First-principles data

| compound | symmetry | system | functional | remark | result |
|---|---|---|---|---|---|
| AlInP2 | P-4m2, No. 115 | Ta interstitial, using elemental reference phases for the atomic chemical potentials | rev-vdW-DF2 with HSE06 band edges | a lower state may be missing; not checked against measurements | formation energy with Fermi level in mid gap 3.90 eV; most stable charge with Fermi level in mid gap 1 e |
| CuAu-ordered AlGaAs2 | - | Mn interstitial, ordered alloy, chemical potentials referenced to the elemental phases | r2SCAN with HSE06 band edges | a lower state may be missing; not checked against measurements | formation energy with Fermi level in mid gap 1.64 eV; most stable charge with Fermi level in mid gap 2 e |
| rock salt PbSe | - | Ge-on-Pb substitution, using elemental reference phases for the atomic chemical potentials | r2SCAN+rVV10 with HSE06 band edges | not checked against measurements | formation energy with Fermi level in mid gap 1.24 eV; most stable charge with Fermi level in mid gap 0.00 e |
| CdMg3Te4 | P-43m, No. 215 | La-on-Cd substitution, ordered alloy, chemical potentials referenced to the elemental phases | r2SCAN+rVV10 with HSE06 band edges | not checked against measurements | formation energy with Fermi level in mid gap -1.72 eV; most stable charge with Fermi level in mid gap 1 e |
| BiSbTe3 | P2/m | B on Bi's site, an ordered alloy, with the pure elements as reservoirs | rev-vdW-DF2 with HSE06 band edges | an unsure finite-size correction; not checked against measurements | formation energy with Fermi level in mid gap 2.27 eV; most stable charge with Fermi level in mid gap 0.00 e |
| Al3InAs4 | P-43m, No. 215 | Rh-on-Al substitution, ordered alloy, chemical potentials referenced to the elemental phases | r2SCAN with HSE06 band edges | not checked against measurements | formation energy with Fermi level in mid gap 2.42 eV; most stable charge with Fermi level in mid gap 0.00 e |
| rutile GeO2 | - | Pt-on-Ge substitution, using elemental reference phases for the atomic chemical potentials | r2SCAN with HSE06 band edges | not checked against measurements | formation energy with Fermi level in mid gap 3.81 eV; most stable charge with Fermi level in mid gap 0.00 e |
| Al3YN4 | Cm, No. 8 | O interstitial, ordered alloy, chemical potentials referenced to the elemental phases | HSE06 | a lower state may be missing; not checked against measurements | formation energy with Fermi level in mid gap -1.10 eV; most stable charge with Fermi level in mid gap 0.00 e; formation energy with Fermi level at valence band top (charge 0) -1.10 eV; formation energy with Fermi level at valence band top (charge -2) 3.42 eV |
| Bi3SbTe6 | R-3m, No. 166 | Se-on-Te substitution, chemically ordered alloy, 3a site, 6 Bi neighbors, mean bond length 3.26 Å, elemental reservoirs | rev-vdW-DF2 with HSE06 band edges | not checked against measurements | formation energy with Fermi level in mid gap -0.26 eV; most stable charge with Fermi level in mid gap 0.00 e |
| Zn3MgSe4 | P-43m, No. 215 | Ga-on-Zn substitution, ordered alloy, chemical potentials referenced to the elemental phases | rev-vdW-DF2 with HSE06 band edges | not checked against measurements | formation energy with Fermi level in mid gap 0.26 eV; most stable charge with Fermi level in mid gap 1 e |
| α-NbO2 | I41/a | C on O's site, on the 16f site with 3 Nb neighbours at a mean 2.04 Å, with the pure elements as reservoirs | r2SCAN with HSE06 band edges | a lower state may be missing; not checked against measurements | formation energy with Fermi level in mid gap 5.70 eV; most stable charge with Fermi level in mid gap 0.00 e |
| luzonite AlGa3As4 | P-43m, No. 215 | H interstitial, ordered alloy, chemical potentials referenced to the elemental phases | HSE06 | a lower state may be missing; not checked against measurements | formation energy with Fermi level in mid gap 1.46 eV; most stable charge with Fermi level in mid gap 1 e; formation energy with Fermi level at valence band top (charge +1) 0.62 eV; formation energy with Fermi level at valence band top (charge -1) 2.42 eV |
| Si2CN4 | Aea2, No. 41 | Ag-on-C substitution, using elemental reference phases for the atomic chemical potentials | HSE06 | not checked against measurements | formation energy with Fermi level in mid gap 6.61 eV; most stable charge with Fermi level in mid gap -2 e; formation energy with Fermi level at valence band top (charge +1) 6.07 eV; formation energy with Fermi level at valence band top (charge 0) 7.51 eV; formation energy with Fermi level at valence band top (charge -1) 9.59 eV; formation energy with Fermi level at valence band top (charge -2) 12.39 eV |
| Al7BN8 | Cm | interstitial Fe, an ordered alloy, with the pure elements as reservoirs | r2SCAN with HSE06 band edges | a lower state may be missing; not checked against measurements | formation energy with Fermi level in mid gap 3.11 eV; most stable charge with Fermi level in mid gap 1 e |
| Al3GaP4 | P-43m, No. 215 | I-on-P substitution, ordered alloy, chemical potentials referenced to the elemental phases | rev-vdW-DF2 with HSE06 band edges | not converged with the cell's size; not checked against measurements | formation energy with Fermi level in mid gap 2.02 eV; most stable charge with Fermi level in mid gap 2 e |
| Zn4SeS3 | P-43m | K on Zn's site, an ordered alloy, with the pure elements as reservoirs | rev-vdW-DF2 with HSE06 band edges | not converged with the cell's size; not checked against measurements | formation energy with Fermi level in mid gap 1.39 eV; most stable charge with Fermi level in mid gap -1 e |
| ZrPbO3 | Pbam, No. 55 | Re-on-Pb substitution, 4h position coordinated to 8 O (mean distance 2.73 Å), μi referenced to the elemental phases | r2SCAN with HSE06 band edges | not checked against measurements | formation energy with Fermi level in mid gap 2.29 eV; most stable charge with Fermi level in mid gap 3 e |
| AlGa7As8 | F-43m, No. 216 | B-on-As substitution, ordered-alloy host, Wyckoff position 16e, coordinated by 4 Ga atoms (mean bond length 2.46 Å), elemental reservoirs | rev-vdW-DF2 with HSE06 band edges | not checked against measurements | formation energy with Fermi level in mid gap 1.91 eV; most stable charge with Fermi level in mid gap -2 e |
| Ge4SeS3 | P-1, No. 2 | Bi-on-S substitution, ordered alloy, 2i site 3-fold coordinated by Ge, average bond length 2.43 Å, elemental reservoirs | rev-vdW-DF2 with HSE06 band edges | not checked against measurements | formation energy with Fermi level in mid gap 1.94 eV; most stable charge with Fermi level in mid gap -1 e |
| AlSb | F-43m, No. 216 | I-on-Sb substitution, using elemental reference phases for the atomic chemical potentials | rev-vdW-DF2 with HSE06 band edges | not checked against measurements | formation energy with Fermi level in mid gap 1.56 eV; most stable charge with Fermi level in mid gap 2 e |
| cubic TiSrO3 | - | Rh-on-Sr substitution, using elemental reference phases for the atomic chemical potentials | r2SCAN with HSE06 band edges | not checked against measurements | formation energy with Fermi level in mid gap 6.91 eV; most stable charge with Fermi level in mid gap 1 e |
| AlGa3P4 | P-43m, No. 215 | Er-on-Ga substitution, ordered alloy, chemical potentials referenced to the elemental phases | HSE06 | the guest's 4f shell is frozen; not checked against measurements | formation energy with Fermi level in mid gap -0.19 eV; most stable charge with Fermi level in mid gap 0.00 e; formation energy with Fermi level at valence band top (charge 0) -0.19 eV |
| zinc blende BAs | - | Pd-on-B substitution, using elemental reference phases for the atomic chemical potentials | HSE06 | a hybrid suits this metal reservoir poorly; not checked against measurements | formation energy with Fermi level in mid gap 2.76 eV; most stable charge with Fermi level in mid gap 0.00 e; formation energy with Fermi level at valence band top (charge +1) 2.21 eV; formation energy with Fermi level at valence band top (charge 0) 2.76 eV; formation energy with Fermi level at valence band top (charge -1) 3.91 eV |
| α-Ga2O3 | R-3c, No. 167 | Ir-on-Ga substitution, using elemental reference phases for the atomic chemical potentials | r2SCAN with HSE06 band edges | not checked against measurements | formation energy with Fermi level in mid gap 3.89 eV; most stable charge with Fermi level in mid gap 1 e |